formula  theory  remark  result
Ia-3 Dy2O3(110) on Fm-3m MgS(100)  r2SCAN+rVV10  -  work of separation (WoS) 1.28 J m⁻²; minimum distance across the interface d_min 2.05 angstrom; dipole potential step across the interface -2.04 eV
film of tetragonal Sn (110) on rock-salt ThSe (100)  r2SCAN+rVV10  -  work of separation (WoS) 1.33 J m⁻²; minimum distance across the interface d_min 3.24 angstrom; Φ(film) − Φ(substrate) 1.87 eV
Cu (001) on top of CrB-structured TaB (101)  r2SCAN+rVV10  -  interfacial cleavage energy 3.80 J m⁻²; work of adhesion (limited to the metal's work of cohesion) 3.80 J m⁻²; contact angle θ 28 degrees; interfacial distance 1.47 angstrom
film of rhombohedral Bi2Se3 (0001) on orthorhombic RuGa2 (001)  r2SCAN+rVV10  -  work of separation (WoS) 0.81 J m⁻²; minimum distance across the interface d_min 2.53 angstrom; dipole potential step across the interface 0.36 eV
film of tetragonal AlInAs2 (100) [zincblende (110)] on hexagonal BN (0001)  r2SCAN+rVV10  -  work of separation (WoS) 0.25 J m⁻²; minimum distance across the interface d_min 3.47 angstrom; dipole potential step across the interface 0.19 eV
film of orthorhombic MoO3 (100) on TiO2 (112) (I4_1/amd)  r2SCAN+rVV10  -  work of separation (WoS) 0.52 J m⁻²; minimum distance across the interface d_min 2.35 angstrom; dipole potential step across the interface -1.07 eV
Pnna GeAsSe(001) on Fm-3m KBr(100)  r2SCAN+rVV10  -  work of separation (WoS) 0.20 J m⁻²; minimum distance across the interface d_min 3.47 angstrom; dipole potential step across the interface 0.35 eV
film of C49 ZrSi2 (010) on rhombohedral Ga2O3 (01-12)  r2SCAN+rVV10  this method failed a lab check: work of separation  work of separation (WoS) 2.47 J m⁻²
film of cubic MgS (100) on tetragonal Ba2ZnN2 (001)  r2SCAN+rVV10  -  work of separation (WoS) 0.64 J m⁻²; minimum distance across the interface d_min 1.99 angstrom; dipole potential step across the interface 1.10 eV
film of fcc Cu (111) on MAX-phase Ti2AlN (0001)  r2SCAN+rVV10  -  work of separation (WoS) 4.31 J m⁻²; minimum distance across the interface d_min 2.46 angstrom; Φ(film) − Φ(substrate) -0.05 eV
Cm ScAl3N4(010) [wurtzite (11-20)] on Fddd Ag2SO4(001)  r2SCAN+rVV10  -  work of separation (WoS) 1.60 J m⁻²; minimum distance across the interface d_min 1.92 angstrom; dipole potential step across the interface -0.44 eV
film of tetragonal WSi2 (110) on hcp Tl (0001)  r2SCAN+rVV10  -  work of separation (WoS) 1.61 J m⁻²; minimum distance across the interface d_min 2.74 angstrom; Φ(film) − Φ(substrate) 0.66 eV
film of fcc Ag (111) on antifluorite K2S (111)  r2SCAN+rVV10  this method failed a lab check: work of separation  work of separation (WoS) 0.37 J m⁻²
film of c-BN (100) on cation-ordered rock-salt Li3NbO4 (100)  r2SCAN+rVV10  -  work of separation (WoS) 1.90 J m⁻²; minimum distance across the interface d_min 1.40 angstrom; dipole potential step across the interface 1.56 eV
I4/mmm Y2BiO2(103) on P63/mmc BN(0001)  r2SCAN+rVV10  this method failed a lab check: work of separation  work of separation (WoS) 0.35 J m⁻²
C2/c Al2Ge2O7(100) on P-1 In4Sn3O12(001)  r2SCAN+rVV10  -  work of separation (WoS) 1.45 J m⁻²; minimum distance across the interface d_min 1.75 angstrom; dipole potential step across the interface 2.20 eV
film of tetragonal Sn (100) on rhombohedral B6P (01-12)  r2SCAN+rVV10  this method failed a lab check: work of separation  work of separation (WoS) 1.79 J m⁻²
Fddd TiSi2(111) on Pnma YScO3(001)  r2SCAN+rVV10  this method failed a lab check: work of separation  work of separation (WoS) 1.52 J m⁻²
film of M-LiTa3O8 (110) on cubic Li2Se (110)  r2SCAN+rVV10  -  work of separation (WoS) 1.09 J m⁻²; minimum distance across the interface d_min 1.93 angstrom; dipole potential step across the interface 1.49 eV
film of CsCl-type SmRh (111) on cubic Li2Se (111)  r2SCAN+rVV10  this method failed a lab check: work of separation  work of separation (WoS) 0.96 J m⁻²
TiN(001) on MoSi2(101) (molybdenum disilicide structure)  r2SCAN+rVV10  -  interfacial cleavage energy 1.88 J m⁻²; work of adhesion (limited to the metal's work of cohesion) 1.88 J m⁻²; contact angle θ 87 degrees; interfacial distance 1.91 angstrom
film of monoclinic Ba3As14 (010) on tetragonal PtS (101)  r2SCAN+rVV10  -  work of separation (WoS) 1.20 J m⁻²; minimum distance across the interface d_min 2.39 angstrom; dipole potential step across the interface -0.40 eV
Pnma NiGe(001) on Im-3m Ta(110)  r2SCAN+rVV10  -  work of separation (WoS) 3.70 J m⁻²; minimum distance across the interface d_min 2.51 angstrom; Φ(film) − Φ(substrate) -0.38 eV
CuZn (110) on top of Mo-terminated rhombohedral MoB2-structured MoB2 (0001)  r2SCAN+rVV10  -  interfacial cleavage energy 3.85 J m⁻²; work of adhesion (limited to the metal's work of cohesion) 3.23 J m⁻²; contact angle θ 0 degrees; interfacial distance 2.16 angstrom